Q: What does PBEsol give for Br6Cs2MnSr in P-3m1?
A: The shear modulus (Hill average) is 5.49 GPa, the Young's modulus (Hill average) is 13.81 GPa, the elastic constant C11 is 19.48 GPa, the elastic constant C12 is 6.41 GPa, the elastic constant C13 is 2.44 GPa and the elastic constant C33 is 23.95 GPa.

Task: estimate the HSE06+D3 result for Freon 31 in P2_1 (P = 4 GPa).
Answer: lowest optical phonon at the zone centre (negative if imaginary) 88.19 cm⁻¹